DFT results

| Compound | Space group | Case | Functional | Remark | Result |
|---|---|---|---|---|---|
| freestanding (-101)-oriented monoclinic HfO<sub>2</sub> (P21/c) thin film with a thickness of 8 cation layers | - | H<sub>2</sub>O coverage of 4 per 35 Å² on each side | r²SCAN+rVV10 | not checked against measurements | surface stress along the cell's 5.18 Å edge (positive if tensile) 0.56 N/m; surface stress perpendicular to the cell's 5.18 Å edge (positive if tensile) 1.48 N/m; magnitude of the shear surface stress along the cell's 5.18 Å edge 0.01 N/m |
| a-Ta<sub>2</sub>O<sub>5</sub> (4.7 OH/nm²) | - | MoCl5 adsorbed on a full inhibitor layer of acetylacetone (enol) (bound by Hacac + OH* → C5H7O2* + H2O; 3.1 per nm²), in-plane cell area 1.27 nm² | HSE06-D3(BJ)//r²SCAN+rVV10 | not checked against measurements; one patch of a glass that a learned potential made; the slab has a lower form | molecular adsorption energy (negative if bound) -1.11 eV |
| the reaction SiHOC(CH3)(CHC(CH3)(O))* → acac* + SiH* on Ni/Si-terminated NiSi(010) (axes b < a < c) | - | acac: acetylacetonate | RPBE//rev-vdW-DF2 | not checked against measurements | reaction energy (each species adsorbed separately) -0.67 eV |
| amorphous 1:1:2 indium-gallium-zinc oxide | - | metal atom (of those within 4 Å) whose 1s level changes most at an O vacancy (charge +2) | r²SCAN ΔSCF | not checked against measurements; a learned potential made the glass; without the cell's charged background, about 0.2 eV higher per unit of positive charge; some sites aren't minima in HSE06; most sites include a lasting rearrangement of the glass | core-level Ga 2p binding-energy shift (relative to its element's mean in the defect-free film, mean over 4 sites where that is Ga) 0.51 eV; core-level Ga 2p binding-energy shift (relative to its element's mean in the defect-free film, lowest of 4 sites where that is Ga) 0.26 eV; core-level Ga 2p binding-energy shift (relative to its element's mean in the defect-free film, highest of 4 sites where that is Ga) 1.03 eV |
| Al<sub>2</sub>Pd | Fm-3m, #225 | - | r²SCAN+SOC | not checked against measurements | ballistic conductance per area (across the (001) plane) 0.953 ×10¹⁵ S/m²; ballistic conductance per area (across the (110) plane) 0.919 ×10¹⁵ S/m²; ballistic conductance per area (across the (111) plane) 0.971 ×10¹⁵ S/m²; ballistic conductance per area (mean over all planes) 0.948 ×10¹⁵ S/m² |
| otherwise H-covered Si(001)-2×1 | - | reaction SiCl4(g) → SiCl3* + Cl* (dissociative adsorption) at neighbouring atoms of two dimers in one row (bare Ge and bare Ge), 2.36 nm² cell | RPBE//r²SCAN+rVV10 | not checked against measurements | adsorption energy before reaction (negative if bound) 0.22 eV; reaction energy (from the separated reactants to the product) -1.10 eV |
| gaseous Si(NH2)(NMe2)3 | - | name: aminotris(dimethylamino)silane | ωB97M-V without VV10//ωB97X-D3(BJ) | not checked against measurements | mean static electronic polarizability 20.0 Å³ |
| α-cristobalite SiO2(101) with 4.9 single silanols per nm² | - | butanethiol adsorbed, 1.63 nm² cell | HSE06-D3(BJ)//r²SCAN+rVV10 | not checked against measurements | molecular adsorption energy (negative if bound) -0.77 eV |
| the gas-phase dissociative ionization e⁻ + SnMe2(OMe)2 → SnMe(OMe)2⁺ + CH3 + 2 e⁻ | - | - | PBE0-D3(BJ)//ωB97X-D3(BJ) | not checked against measurements | thermochemical threshold energy at 0 K 9.79 eV |
| gas-phase reaction SiH3(NC4H8) → SiH2 + pyrrolidine | - | NC4H8: pyrrolidino | PBE0-D3(BJ) | not checked against measurements | reaction enthalpy at 298 K 286.2 kJ/mol; reaction entropy at 298 K and 1 bar 154 J/(mol K) |
| bare C54-TiSi2(001) | - | O atom (bonded to 2 H, and to Ti of the surface) of intact adsorbed H2O, coverage 0.64 per nm² | r²SCAN+rVV10 | the thin slab distorts; the surface is metastable, as it has a lower form | bond length O-H 0.97 Å; bond length O-Ti (to the surface) 2.20 Å; height above the adsorbate-free surface's top heavy atom 2.2 Å |
| rock salt lutetium monobismuthide | - | crystal structure from r2SCAN | r²SCAN + Boltzmann transport with a constant mean free path | not checked against measurements; without dispersion, so weakly bound layers or chains may lie too far apart | transverse orbital magnetoresistance Δρ/ρ (averaged over three axes, with field times mean free path at 100 T nm) 1.6 %; transverse orbital magnetoresistance Δρ/ρ (averaged over three axes, with field times mean free path at 1000 T nm) 92 %; longitudinal orbital magnetoresistance Δρ/ρ (averaged over three axes, with field times mean free path at 100 T nm) 0.096 %; longitudinal orbital magnetoresistance Δρ/ρ (averaged over three axes, with field times mean free path at 1000 T nm) 1.9 % |